Calculated properties

Compound & Space group & System & expt. & Theory & Remark & Result \\
\hline
aluminium tantalate (AlTaO4) & C2/m & -1.5% strain applied along the [010] axis & - & r²SCAN & - & hole effective mass mh* harmonically averaged over directions 2.625 m_0; energy difference ΔE with respect to the unstrained lattice 2.752 meV atom⁻¹; axial stress under uniaxial loading (tensile positive) -4.783 GPa \\
Al2TeSe & R3m & - & - & LDA & - & hole effective mass mh* harmonically averaged over directions 0.381 m_0; polycrystalline shear modulus in the Voigt-Reuss-Hill approximation 17.87 GPa; E_Hill 44.73 GPa; elastic constant C11 84.58 GPa; elastic constant C12 22.79 GPa \\
Cd4HfSnO8 & P2/m & under biaxial strain of +1% in the (010) plane & - & PBE & - & hole effective mass mh* harmonically averaged over directions 1.741 m_0; energy difference ΔE with respect to the unstrained lattice 1.822 meV atom⁻¹; average in-plane stress (σxx + σyy)/2 (tensile > 0) 2.380 GPa \\
ordered Mg0.25Cd0.75S0.5Se0.5 & Cm & under biaxial strain of -2% in the (001) plane & - & r²SCAN & - & hole effective mass mh* harmonically averaged over directions 0.351 m_0 \\
Sc3InN4 & R-3m & - & - & LAK & - & hole effective mass mh* harmonically averaged over directions 0.422 m_0 \\
ordered ZnSe0.75Te0.25 & Cm & - & - & PBE & - & hole effective mass mh* harmonically averaged over directions 0.206 m_0 \\
chalcopyrite-type ZGP & - & +1.5% strain applied along the [001] axis & unstrained ZnGeP2 (I-42d): hole mass 0.5 m_e (260 to 430 K, transport) & optB88-vdW & - & hole effective mass mh* harmonically averaged over directions 0.160 m_0 \\
palladium thiophosphate (Pd3P2S8) & P-3m1 & - & - & GLLB-SC & - & hole effective mass mh* harmonically averaged over directions 1.535 m_0 \\
beta-germanium(IV) nitride & - & under biaxial strain of +3% in the (0001) plane & - & PBEsol & doubtful & hole effective mass mh* harmonically averaged over directions 2.411 m_0 \\
Zn2SnGeO6 & R3 & - & - & AM05 & doubtful & hole effective mass mh* harmonically averaged over directions 2.897 m_0 \\
ordered Hf0.5Zr0.5S2 & P2/m & under biaxial strain of +1% in the (100) plane & - & PBE+D3(BJ) & - & hole effective mass mh* harmonically averaged over directions 0.655 m_0; energy difference ΔE with respect to the unstrained lattice 2.174 meV atom⁻¹; average in-plane stress (σxx + σyy)/2 (tensile > 0) 1.576 GPa \\
ordered SrZr0.5Ti0.5O3 & Amm2 & - & - & vdW-DF & doubtful & hole effective mass mh* harmonically averaged over directions 1.473 m_0 \\
MnHfO3 & R3c & under biaxial strain of +1.5% in the (0001) plane & - & PBE & doubtful & hole effective mass mh* harmonically averaged over directions 3.697 m_0; energy difference ΔE with respect to the unstrained lattice 4.731 meV atom⁻¹ \\
ordered Hf0.4Zr0.6O2 & I4/mmm & +3% (001) biaxial strain, out-of-plane dimension fixed & - & PBE & - & hole effective mass mh* harmonically averaged over directions 0.714 m_0; average in-plane stress (σxx + σyy)/2 (tensile > 0) 16.63 GPa \\
BaCdAsF & P4/nmm & on the lattice of BaCdSbF & - & PBE & - & hole effective mass mh* harmonically averaged over directions 0.370 m_0 \\
ordered Mg0.25Cd0.25Zn0.5O & Pm & under biaxial strain of -0.8% in the (001) plane & - & PBE & - & hole effective mass mh* harmonically averaged over directions 0.532 m_0; energy difference ΔE with respect to the unstrained lattice 0.867 meV atom⁻¹; average in-plane stress (σxx + σyy)/2 (tensile > 0) -1.180 GPa \\
Ga2AlAs3 & P3m1 & - & - & RPBE+D3(BJ) & - & hole effective mass mh* harmonically averaged over directions 0.136 m_0 \\
omeiite (OsAs2) & - & under biaxial strain of +1.5% in the (010) plane & - & r²SCAN & - & hole effective mass mh* harmonically averaged over directions 1.047 m_0; energy difference ΔE with respect to the unstrained lattice 9.287 meV atom⁻¹; average in-plane stress (σxx + σyy)/2 (tensile > 0) 5.838 GPa \\
titania-II & Pbcn & +3% (010) biaxial strain, out-of-plane dimension fixed & unstrained TiO2 (anatase, I41/amd): hole mass 0.8 m_e & vdW-DF-cx & - & hole effective mass mh* harmonically averaged over directions 1.659 m_0; energy difference ΔE with respect to the unstrained lattice 28.84 meV atom⁻¹; average in-plane stress (σxx + σyy)/2 (tensile > 0) 14.26 GPa \\
Y5InN6 & C2/m & - & - & PBEsol & - & hole effective mass mh* harmonically averaged over directions 0.450 m_0 \\
HAlO2 & Pa-3 & - & - & LDA & - & hole effective mass mh* harmonically averaged over directions 1.083 m_0 \\
AlPb2TaO6 & Pmm2 & - & - & r²SCAN & - & hole effective mass mh* harmonically averaged over directions 0.509 m_0 \\
ordered GaTe0.5Se0.5 & P3m1 & -1.6% strain applied along the [11-20] axis & - & PBE+D3(BJ) & doubtful: the gap is so narrow that the bands may be inverted & hole effective mass mh* harmonically averaged over directions 0.118 m_0 \\
Cd2BeSSe2 & I-4m2 & - & - & r²SCAN & - & hole effective mass mh* harmonically averaged over directions 0.346 m_0; polycrystalline shear modulus in the Voigt-Reuss-Hill approximation 23.24 GPa; E_Hill 61.98 GPa; elastic constant C11 96.40 GPa; elastic constant C12 31.08 GPa \\